Computed values

Compound  Theory  Remark  Result
Y₀.₇Ti₀.₃O₁.₄₁N₀.₁₆/GaN insulator-semiconductor interface  dielectric-dependent PBE0  a learned potential made the glass  theoretical Eg of the dielectric 4.857 eV
PtSb on 4H-SiC(000-1)  r2SCAN  -  specific interfacial energy 0.91 J/m²
cubic ZnTe(110)/hexagonal GaS(0001)  r²SCAN+rVV10 with HSE06 band edges  -  VBO (ZnTe relative to GaS) 0.71 eV; CBO (ZnTe relative to GaS) 0.47 eV
1L-WS₂ contacted by TaC(100)  r²SCAN+rVV10 with HSE06 band edges  this method failed a lab check: a barrier's change between two contacts, against spectra  Ec − EF at the interface 0.218 eV; EF − Ev at the interface 1.849 eV
cubic InSb(110)/tetragonal InGaSb₂(112) [zincblende (110)], coincidence cell 2  HSE06  not checked against measurements  VBO (InSb relative to InGaSb₂) -0.07 eV; CBO (InSb relative to InGaSb₂) -0.10 eV
monoclinic Nb₂O₅(100)/orthorhombic BeSiN₂(100)  r²SCAN+rVV10  -  work of separation W_sep 2.60 J/m²; shortest film–substrate distance 1.66 angstrom; interfacial dipole shift 0.18 eV
Pm-3m AuZn(110) on Pmmn Cu3Sn(001)  r²SCAN+rVV10  -  work of separation W_sep 1.93 J/m²; shortest film–substrate distance 2.48 angstrom; contact potential difference Φ(AuZn) − Φ(Cu₃Sn) 0.35 eV
cubic GaAs(100)/orthorhombic SrBi₂Ta₂O₉(100)  r²SCAN+rVV10 with HSE06 band edges  -  VBO (GaAs relative to SrBi₂Ta₂O₉) 2.93 eV; CBO (GaAs relative to SrBi₂Ta₂O₉) 0.50 eV